- α-quartz SiO2, pair made of Si-site As and O-site F, charge +1, spin 1/2, about C1 symmetry, nucleus: O with 1 Si at 1.66 Å and 1 As at 1.72 Å, 1.72 Å from the atom with the most spin: HSE06 hybrid DFT (remark: this charge is never the stable one) principal ¹⁷O hyperfine value (smallest in size) 4.30 MHz, principal ¹⁷O hyperfine value (middle in size) 4.93 MHz, principal ¹⁷O hyperfine value (largest in size) -73.6 MHz, core-polarization part of the isotropic ¹⁷O hyperfine coupling 20.7 MHz
- monoclinic HfO2 [P21/c, No. 14], Au interstitial defect, charge +2, spin 1/2, about Ci symmetry, nucleus: O with 3 Hf at 2.03 to 2.14 Å, 4.75 Å from the atom with the most spin, mean of 2 alike: HSE06 hybrid DFT (remark: this charge is never the stable one) principal ¹⁷O hyperfine value (smallest in size) -1.29 MHz, principal ¹⁷O hyperfine value (middle in size) -1.39 MHz, principal ¹⁷O hyperfine value (largest in size) -4.88 MHz, core-polarization part of the isotropic ¹⁷O hyperfine coupling 0.90 MHz
- theta-Al2O3, vacancy on the O sublattice, charge -1, spin 1/2, on the O site with 3 Al at a mean 1.79 Å, about Cs symmetry, nucleus: O with 4 Al at 1.79 to 2.07 Å, 2.07 Å from the atom with the most spin, mean of 2 alike: HSE06 hybrid DFT principal ¹⁷O hyperfine value (smallest in size) -41.7 MHz, principal ¹⁷O hyperfine value (middle in size) -41.8 MHz, principal ¹⁷O hyperfine value (largest in size) -52.0 MHz, core-polarization part of the isotropic ¹⁷O hyperfine coupling 1.86 MHz